DFT results

detailed balance with unit sticking on rev-vdW-DF2 gives Al/Ni-terminated NiAl(110) with adsorbed PH₃ (remark: this method missed its lab check on binding energies) a log10 of the desorption rate constant in s⁻¹ (200 °C) of 6.6, a log10 of the desorption rate constant in s⁻¹ (300 °C) of 8.1 and a log10 of the desorption rate constant in s⁻¹ (400 °C) of 9.1. detailed balance with unit sticking on optB88-vdW//rev-vdW-DF2 gives SiI₄/MoSi₂(10-11) (hexagonal phase, Si termination) (remark: the same calculation in rev-vdW-DF2 missed its lab check on binding energies) a log10 of the desorption rate constant in s⁻¹ (200 °C) of 8.4, a log10 of the desorption rate constant in s⁻¹ (300 °C) of 9.9 and a log10 of the desorption rate constant in s⁻¹ (400 °C) of 10.8. detailed balance with unit sticking on optB88-vdW//rev-vdW-DF2 predicts that cyclo-CH₂CH₂CH₂CH₂CHCH adsorbed on Ru(10-15) (remark: the same calculation in rev-vdW-DF2 missed its lab check on binding energies) has a log10 of the desorption rate constant in s⁻¹ (200 °C) of -2.8, a log10 of the desorption rate constant in s⁻¹ (300 °C) of 0.6 and a log10 of the desorption rate constant in s⁻¹ (400 °C) of 3.0. detailed balance with unit sticking on optB88-vdW//rev-vdW-DF2 predicts that CH3CHCH2 adsorbed on Si-terminated PtSi(011) (axes b < a < c) (remark: the same calculation in rev-vdW-DF2 missed its lab check on binding energies) has a log10 of the desorption rate constant in s⁻¹ (200 °C) of 0.4, a log10 of the desorption rate constant in s⁻¹ (300 °C) of 3.5 and a log10 of the desorption rate constant in s⁻¹ (400 °C) of 5.6. detailed balance with unit sticking on rev-vdW-DF2 gives cyclo-CH₂CH₂CH₂CHCH adsorbed on Cu(111) (remark: this method missed its lab check on binding energies) a log10 of the desorption rate constant in s⁻¹ (200 °C) of 10.7, a log10 of the desorption rate constant in s⁻¹ (300 °C) of 11.7 and a log10 of the desorption rate constant in s⁻¹ (400 °C) of 12.3. detailed balance with unit sticking on RPBE//rev-vdW-DF2 gives Ni/Si-terminated NiSi(111) with adsorbed CH₂C(NH₂)NH₂ (remark: the same calculation in rev-vdW-DF2 missed its lab check on binding energies) a log10 of the desorption rate constant in s⁻¹ (200 °C) of 7.0, a log10 of the desorption rate constant in s⁻¹ (300 °C) of 9.0 and a log10 of the desorption rate constant in s⁻¹ (400 °C) of 10.3. detailed balance with unit sticking on rev-vdW-DF2 predicts that CH3NH2 adsorbed on Al/Rh-terminated RhAl(110) (remark: this method missed its lab check on binding energies) has a log10 of the desorption rate constant in s⁻¹ (200 °C) of 6.0, a log10 of the desorption rate constant in s⁻¹ (300 °C) of 7.8 and a log10 of the desorption rate constant in s⁻¹ (400 °C) of 9.0. detailed balance with unit sticking on RPBE//rev-vdW-DF2 predicts that AlH₂(N(CH₃)₂) adsorbed at the Al-terminated (100) face of RuAl (remark: the same calculation in rev-vdW-DF2 missed its lab check on binding energies) has a log10 of the desorption rate constant in s⁻¹ (200 °C) of -0.1, a log10 of the desorption rate constant in s⁻¹ (300 °C) of 3.1 and a log10 of the desorption rate constant in s⁻¹ (400 °C) of 5.3. detailed balance with unit sticking on rev-vdW-DF2 predicts that Al/Sc-terminated Al₃Sc(111) with adsorbed CH₄ (remark: this method missed its lab check on binding energies) has a log10 of the desorption rate constant in s⁻¹ (200 °C) of 11.5, a log10 of the desorption rate constant in s⁻¹ (300 °C) of 11.7 and a log10 of the desorption rate constant in s⁻¹ (400 °C) of 11.8. detailed balance with unit sticking on rev-vdW-DF2 gives Al/Co-terminated CoAl(110) with adsorbed AlF (remark: this method missed its lab check on binding energies) a log10 of the desorption rate constant in s⁻¹ (200 °C) of -13.6, a log10 of the desorption rate constant in s⁻¹ (300 °C) of -8.5 and a log10 of the desorption rate constant in s⁻¹ (400 °C) of -5.0. detailed balance with unit sticking on rev-vdW-DF2 gives SiHI₃ on Si-terminated Mo₅Si₃(110) (remark: this method missed its lab check on binding energies) a log10 of the desorption rate constant in s⁻¹ (200 °C) of 8.5, a log10 of the desorption rate constant in s⁻¹ (300 °C) of 9.9 and a log10 of the desorption rate constant in s⁻¹ (400 °C) of 10.9. detailed balance with unit sticking on r²SCAN+rVV10//rev-vdW-DF2 gives WO₂* on Si-terminated t-WSi₂(112) (remark: the same calculation in rev-vdW-DF2 missed its lab check on binding energies; the surface itself rearranges) a log10 of the desorption rate constant in s⁻¹ (200 °C) of -50.0, a log10 of the desorption rate constant in s⁻¹ (300 °C) of -38.1 and a log10 of the desorption rate constant in s⁻¹ (400 °C) of -29.8. detailed balance with unit sticking on rev-vdW-DF2 gives Co/Si-terminated CoSi(100) with adsorbed O₂ (remark: this method missed its lab check on binding energies; some starts fell apart, so it may be short-lived) a log10 of the desorption rate constant in s⁻¹ (200 °C) of -7.6, a log10 of the desorption rate constant in s⁻¹ (300 °C) of -3.4 and a log10 of the desorption rate constant in s⁻¹ (400 °C) of -0.5. detailed balance with unit sticking on optB88-vdW//rev-vdW-DF2 gives PH₃ on Co(0001) (remark: the same calculation in rev-vdW-DF2 missed its lab check on binding energies; some starts fell apart, so it may be short-lived) a log10 of the desorption rate constant in s⁻¹ (200 °C) of 2.4, a log10 of the desorption rate constant in s⁻¹ (300 °C) of 4.6 and a log10 of the desorption rate constant in s⁻¹ (400 °C) of 6.1. detailed balance with unit sticking on optB88-vdW//rev-vdW-DF2 gives HI on Rh(111) (remark: the same calculation in rev-vdW-DF2 missed its lab check on binding energies; some starts fell apart, so it may be short-lived) a log10 of the desorption rate constant in s⁻¹ (200 °C) of 6.7, a log10 of the desorption rate constant in s⁻¹ (300 °C) of 8.0 and a log10 of the desorption rate constant in s⁻¹ (400 °C) of 8.9. detailed balance with unit sticking on r²SCAN+rVV10//rev-vdW-DF2 gives cyclo-CH₂CH₂CH₂CHCH adsorbed on Mo(111) (remark: the same calculation in rev-vdW-DF2 missed its lab check on binding energies) a log10 of the desorption rate constant in s⁻¹ (200 °C) of -3.1, a log10 of the desorption rate constant in s⁻¹ (300 °C) of 0.6 and a log10 of the desorption rate constant in s⁻¹ (400 °C) of 3.1. detailed balance with unit sticking on RPBE//rev-vdW-DF2 predicts that atomic chlorine adsorbed on IrAl(110) exposing both Al and Ir atoms (remark: the same calculation in rev-vdW-DF2 missed its lab check on binding energies) has a log10 of the desorption rate constant in s⁻¹ (200 °C) of -15.2, a log10 of the desorption rate constant in s⁻¹ (300 °C) of -10.1 and a log10 of the desorption rate constant in s⁻¹ (400 °C) of -6.5. detailed balance with unit sticking on r²SCAN+rVV10//rev-vdW-DF2 predicts that CH3CHCCCH2 adsorbed on Ru/Si-terminated CsCl-type RuSi(110) (remark: the same calculation in rev-vdW-DF2 missed its lab check on binding energies) has a log10 of the desorption rate constant in s⁻¹ (200 °C) of -8.6, a log10 of the desorption rate constant in s⁻¹ (300 °C) of -3.7 and a log10 of the desorption rate constant in s⁻¹ (400 °C) of -0.3. detailed balance with unit sticking on optB88-vdW//rev-vdW-DF2 gives F adatom on Al-terminated Al₃Ta(110) (remark: the same calculation in rev-vdW-DF2 missed its lab check on binding energies) a log10 of the desorption rate constant in s⁻¹ (200 °C) of -44.4, a log10 of the desorption rate constant in s⁻¹ (300 °C) of -34.1 and a log10 of the desorption rate constant in s⁻¹ (400 °C) of -26.9. detailed balance with unit sticking on rev-vdW-DF2 gives F adatom on Si-terminated Mo₃Si(110) (remark: this method missed its lab check on binding energies) a log10 of the desorption rate constant in s⁻¹ (200 °C) of -39.3, a log10 of the desorption rate constant in s⁻¹ (300 °C) of -29.9 and a log10 of the desorption rate constant in s⁻¹ (400 °C) of -23.3. detailed balance with unit sticking on r²SCAN+rVV10//rev-vdW-DF2 predicts that Ti(CH3CH(CH3)O)4 adsorbed on Si-terminated C49-TiSi2(021) (axes a < c < b) (remark: the same calculation in rev-vdW-DF2 missed its lab check on binding energies) has a log10 of the desorption rate constant in s⁻¹ (200 °C) of -0.4, a log10 of the desorption rate constant in s⁻¹ (300 °C) of 3.4 and a log10 of the desorption rate constant in s⁻¹ (400 °C) of 6.0. detailed balance with unit sticking on rev-vdW-DF2 predicts that TaCl4 adsorbed on Si-terminated TaSi2(10-12) (remark: this method missed its lab check on binding energies; some starts fell apart, so it may be short-lived) has a log10 of the desorption rate constant in s⁻¹ (200 °C) of -8.3, a log10 of the desorption rate constant in s⁻¹ (300 °C) of -3.7 and a log10 of the desorption rate constant in s⁻¹ (400 °C) of -0.5. detailed balance with unit sticking on optB88-vdW//rev-vdW-DF2 predicts that Al(N(CH3)2)2I adsorbed on Al-terminated θ-CuAl2(001) (remark: the same calculation in rev-vdW-DF2 missed its lab check on binding energies) has a log10 of the desorption rate constant in s⁻¹ (200 °C) of -10.2, a log10 of the desorption rate constant in s⁻¹ (300 °C) of -4.9 and a log10 of the desorption rate constant in s⁻¹ (400 °C) of -1.2. detailed balance with unit sticking on optB88-vdW//rev-vdW-DF2 gives SiH₃I on MnP-type RhSi(011), Si-terminated, in the b < a < c axis setting (remark: the same calculation in rev-vdW-DF2 missed its lab check on binding energies; a pose with a barely broken bond is lower; some starts fell apart, so it may be short-lived) a log10 of the desorption rate constant in s⁻¹ (200 °C) of 9.4, a log10 of the desorption rate constant in s⁻¹ (300 °C) of 10.6 and a log10 of the desorption rate constant in s⁻¹ (400 °C) of 11.5. detailed balance with unit sticking on rev-vdW-DF2 gives HI on Ni(111) (remark: this method missed its lab check on binding energies; some starts fell apart, so it may be short-lived) a log10 of the desorption rate constant in s⁻¹ (200 °C) of 8.7, a log10 of the desorption rate constant in s⁻¹ (300 °C) of 9.7 and a log10 of the desorption rate constant in s⁻¹ (400 °C) of 10.3. detailed balance with unit sticking on RPBE//rev-vdW-DF2 gives (CH₃)₃CNH₂* on the N-terminated ε-TaN(10-11) surface (remark: the same calculation in rev-vdW-DF2 missed its lab check on binding energies) a log10 of the desorption rate constant in s⁻¹ (200 °C) of 7.1, a log10 of the desorption rate constant in s⁻¹ (300 °C) of 8.8 and a log10 of the desorption rate constant in s⁻¹ (400 °C) of 10.0. detailed balance with unit sticking on optB88-vdW//rev-vdW-DF2 gives NiCp(NO) adsorbed on Si-terminated NiSi2(111) (remark: the same calculation in rev-vdW-DF2 missed its lab check on binding energies) a log10 of the desorption rate constant in s⁻¹ (200 °C) of -0.5, a log10 of the desorption rate constant in s⁻¹ (300 °C) of 2.6 and a log10 of the desorption rate constant in s⁻¹ (400 °C) of 4.7. detailed balance with unit sticking on rev-vdW-DF2 predicts that TiCl3 adsorbed on N/Ti-terminated TiN(100) (remark: this method missed its lab check on binding energies) has a log10 of the desorption rate constant in s⁻¹ (200 °C) of -16.4, a log10 of the desorption rate constant in s⁻¹ (300 °C) of -10.5 and a log10 of the desorption rate constant in s⁻¹ (400 °C) of -6.3. detailed balance with unit sticking on rev-vdW-DF2 gives cyclo[C(CH3)CH2CH2CH2CH] adsorbed on Si-terminated ZrSi2(021) (axes c < a < b) (remark: this method missed its lab check on binding energies) a log10 of the desorption rate constant in s⁻¹ (200 °C) of 7.1, a log10 of the desorption rate constant in s⁻¹ (300 °C) of 9.0 and a log10 of the desorption rate constant in s⁻¹ (400 °C) of 10.3. detailed balance with unit sticking on r²SCAN+rVV10//rev-vdW-DF2 predicts that CH3CHCH2 adsorbed on Al-terminated γ-TiAl(110) (remark: the same calculation in rev-vdW-DF2 missed its lab check on binding energies; the slab's lower magnetic state isn't used) has a log10 of the desorption rate constant in s⁻¹ (200 °C) of 11.6, a log10 of the desorption rate constant in s⁻¹ (300 °C) of 12.2 and a log10 of the desorption rate constant in s⁻¹ (400 °C) of 12.6.